Task: estimate the MACE-MPA-0 (machine-learned potential) result for LaBi3Al4O12 (Im-3m) (remark: doubtful: the cell and its end members may not have kept one structure).
Answer: E_mix (ref. LaAlO₃ and BiAlO₃, both Pm3̄m) 0.354 meV/atom

Q: What does MACE-MPA-0 (machine-learned potential) give for tetragonal LaBiAl₂O₆ (P4/mmm)?
A: The E_mix (ref. LaAlO₃ and BiAlO₃, both Pm3̄m) is 3.174 meV/atom.